Computed values

Li$_{2}$O$_{3}$V (C2/m)
functional: r2SCAN
theoretical bandgap energy: 0.95 eV

Ir$_{2}$NiW (Cmcm)
functional: PBEsol
theoretical bandgap energy: 0.00 eV

Ga$_{4}$Se$_{3}$SnTe (Pa$\bar{3}$)
functional: HSE06
theoretical bandgap energy: 1.97 eV

H$_{4}$Li$_{2}$Pd (I4/mmm)
functional: r2SCAN
theoretical bandgap energy: 1.66 eV